Task: estimate the revTPSS result for Ag11CuSn4 in Pmm2 (+1.2% biaxial strain in the (001) plane) (remark: doubtful: the k-mesh, or the interpolation on it, may be too coarse).
Answer: density of states within about 0.4 eV of the Fermi level 0.253 states/eV per atom

Q: What does r2SCAN+SOC give for orthorhombic NaYIr5Ag5 in Cmm2 (at 12 GPa)?
A: The density of states within about 0.4 eV of the Fermi level is 0.563 states/eV per atom.

Q: What does DFT-PBE give for orthorhombic VNbO4 in Pmma (uniaxially strained by +3% along [010])?
A: The density of states within about 0.4 eV of the Fermi level is 0.418 states/eV per atom, the spin polarisation near the Fermi level is 51.28 %, the largest spin moment on one atom is 1.064 μB, the energy relative to the unstrained cell is 8.357 meV/atom and the uniaxial stress, positive in tension is 4.798 GPa.

Task: estimate the DFT (r2SCAN) result for hexagonal TiCo6Ge6 in P6/mmm (-4.5% (0001) biaxial strain).
Answer: density of states within about 0.4 eV of the Fermi level 0.691 states/eV per atom

Q: What does DFT-PBE give for trigonal ZrTiAs2 in P3m1 (P3m1 atomic arrangement with 23% mixed pairs)?
A: The density of states within about 0.4 eV of the Fermi level is 0.430 states/eV per atom.

Task: estimate the DFT (LDA) result for trigonal PtSn2 in P31m (constrained to the PtBi2 lattice).
Answer: density of states within about 0.4 eV of the Fermi level 0.532 states/eV per atom

Task: estimate the WC result for monoclinic La4B2N5 in C2/m.
Answer: density of states within about 0.4 eV of the Fermi level 0.143 states/eV per atom

Q: What does DFT-PBE give for hexagonal ScNi6AsP3 in P-6m2 (uniaxially strained by +2.4% along [0001])?
A: The density of states within about 0.4 eV of the Fermi level is 0.563 states/eV per atom, the energy relative to the unstrained cell is 3.661 meV/atom and the uniaxial stress, positive in tension is 4.115 GPa.

Q: What does SCAN give for trigonal Hf2TiNb3N6 in P3m1?
A: The density of states within about 0.4 eV of the Fermi level is 0.390 states/eV per atom.

Q: What does DFT (LDA) give for trigonal MgCuTe2 in P3m1?
A: The density of states within about 0.4 eV of the Fermi level is 0.531 states/eV per atom.

Task: estimate the DFT (r2SCAN) result for trigonal Li13Sn5 in P-3m1 (at 9 GPa).
Answer: density of states within about 0.4 eV of the Fermi level 0.155 states/eV per atom

Task: estimate the PBE+D3(BJ) result for orthorhombic AlB6As7 in Fmm2.
Answer: density of states within about 0.4 eV of the Fermi level 0.088 states/eV per atom

Q: What does AM05 give for hexagonal Sr2Cu5Cd5 in P-6m2 (remark: doubtful)?
A: The density of states within about 0.4 eV of the Fermi level is 0.459 states/eV per atom.

Task: estimate the DFT-PBE result for monoclinic InVSe4 in P21/c (spin polarisation off).
Answer: density of states within about 0.4 eV of the Fermi level 0.685 states/eV per atom

Q: What does DFT-PBEsol give for Ta5TiC3Si3 in Cm (-2.25% biaxial strain in the (001) plane)?
A: The density of states within about 0.4 eV of the Fermi level is 0.406 states/eV per atom, the energy relative to the unstrained cell is 13.60 meV/atom and the mean in-plane stress, positive in tension is -7.340 GPa.

Task: estimate the DFT-PBEsol result for cubic LiAg2Sn in Pm-3m (remark: doubtful).
Answer: density of states within about 0.4 eV of the Fermi level 0.214 states/eV per atom and energy relative to the Fm-3m order 65.51 meV/atom

Task: estimate the DFT-PBE result for trigonal WMo2N3 in P-3m1 (uniaxially strained by +2% along [0001]).
Answer: density of states within about 0.4 eV of the Fermi level 0.499 states/eV per atom

Q: What does DFT-PBEsol give for covellite copper(II) sulfide in P63/mmc (uniaxially strained by +3.6% along [0001])?
A: The density of states within about 0.4 eV of the Fermi level is 0.313 states/eV per atom.

Task: estimate the optB86b-vdW result for trigonal ZrTi2N3 in P-3m1 (P-3m1 atomic arrangement with 33% mixed pairs).
Answer: density of states within about 0.4 eV of the Fermi level 0.376 states/eV per atom

Q: What does DFT-PBEsol give for orthorhombic MgCo3Ni3Sn6 in Cmm2 (-1.6% (001) biaxial strain)?
A: The density of states within about 0.4 eV of the Fermi level is 0.588 states/eV per atom, the spin polarisation near the Fermi level is -4.96 %, the largest spin moment on one atom is 0.429 μB, the energy relative to the unstrained cell is 6.966 meV/atom and the mean in-plane stress, positive in tension is -4.450 GPa.

Q: What does RPBE give for filled skutterudite LaFe4P12 (uniaxially strained by -1.6% along [111])?
A: The density of states within about 0.4 eV of the Fermi level is 0.303 states/eV per atom.

Q: What does WC give for SbB2N3 in P3m1?
A: The density of states within about 0.4 eV of the Fermi level is 0.104 states/eV per atom.

Task: estimate the revPBE result for tetragonal Mo5Ge3 in I4/mcm (+1.6% (001) biaxial strain).
Answer: density of states within about 0.4 eV of the Fermi level 0.685 states/eV per atom

Task: estimate the PBE+D3 result for Au8SbAs3 in Amm2.
Answer: density of states within about 0.4 eV of the Fermi level 0.420 states/eV per atom

Task: estimate the DFT-PBEsol result for LuMnHg2 in P4/mmm (+2% biaxial strain in the (100) plane, other dimensions held).
Answer: density of states within about 0.4 eV of the Fermi level 0.685 states/eV per atom, largest spin moment on one atom 3.839 μB, energy relative to the unstrained cell 8.688 meV/atom and mean in-plane stress, positive in tension 3.462 GPa

Task: estimate the DFT-PBEsol result for orthorhombic CoZrN2Cl in F222 (+2.4% (001) biaxial strain).
Answer: density of states within about 0.4 eV of the Fermi level 0.570 states/eV per atom, largest spin moment on one atom 1.729 μB and mean in-plane stress, positive in tension 2.780 GPa

Task: estimate the DFT (r2SCAN) result for rhombohedral LiAgFeNi3O8 in R3m.
Answer: density of states within about 0.4 eV of the Fermi level 0.517 states/eV per atom, spin polarisation near the Fermi level 28.83 % and largest spin moment on one atom 1.415 μB

Q: What does DFT-PBE give for WPdSi in Pnma (+2% biaxial strain in the (001) plane, other dimensions held)?
A: The density of states within about 0.4 eV of the Fermi level is 0.512 states/eV per atom, the energy relative to the unstrained cell is 14.01 meV/atom and the mean in-plane stress, positive in tension is 7.232 GPa.

Task: estimate the DFT (LDA) result for tetragonal SbNiO3 in P4mm (constrained to the SbMnO3 lattice).
Answer: density of states within about 0.4 eV of the Fermi level 0.523 states/eV per atom and largest spin moment on one atom 0.760 μB

Q: What does DFT-PBE give for Nb6CP5 in P2/m (at 3 GPa)?
A: The density of states within about 0.4 eV of the Fermi level is 0.569 states/eV per atom.

Task: estimate the DFT (LDA) result for Ta8C3N5 in Pmm2 (Pmm2 order with 46% unlike pairs).
Answer: density of states within about 0.4 eV of the Fermi level 0.364 states/eV per atom

Task: estimate the optB88-vdW result for Pd2NCl in P42 (on the lattice of Pd2NBr).
Answer: density of states within about 0.4 eV of the Fermi level 0.566 states/eV per atom